Calculated properties

Q: What does DFT-HSE06 give for C on O's site next to Mg on Si's site in alpha-quartz SiO2 (P3221) (charge -1, spin 1/2, about C1 symmetry, nucleus: O with 1 C at 1.40 Å and 1 Si at 1.60 Å, 1.4 Å from the atom with the most spin)?
A: The smallest-magnitude principal value of the ¹⁷O hyperfine tensor is 4.52 MHz, the ¹⁷O principal hyperfine coupling constant (middle by magnitude) is 5.44 MHz, the ¹⁷O HFC principal value Aii (greatest in magnitude) is -44.6 MHz and the core-polarisation term of the isotropic ¹⁷O HFCC is 12.6 MHz.

Task: estimate the scalar-relativistic r2SCAN result for a two-atom system of uncharged Co and Bi in free space (lowest electronic state found, unrestricted calculation).
Answer: ⟨S²⟩(R = 1.4 Å) 2.01, ⟨S²⟩(R = 1.5 Å) 6.01, ⟨S²⟩(R = 1.6 Å) 0.00, ⟨S²⟩(R = 1.8 Å) 2.26, ⟨S²⟩(R = 2 Å) 2.50 and ⟨S²⟩(R = 2.2 Å) 6.05

Q: What does rev-vdW-DF2 give for the reaction Ti(N(CH3)2)(Cp)* → Ti(Cp)* + N(CH3)2* on Si-terminated C54-TiSi2(111) (remark: this method puts whole depositions too far uphill)?
A: The reaction energy with each species adsorbed separately is -0.49 eV.

Q: What does RPBE ΔSCF on r2SCAN+rVV10 geometries give for an N atom (in C6H14N; bonded to 2 C, and to Ru of the surface) of the adsorbed product of the step SiH3(NiPr2) → SiH3* + NiPr2* on clean Ru(0001) (surface coverage 0.99 nm⁻²) (remark: its lab check passed, but had no case like this; the product may have lower forms)?
A: The binding energy of the N 1s photoemission line (zero at the Fermi level, calibrated using one measured line) is 397.23 eV.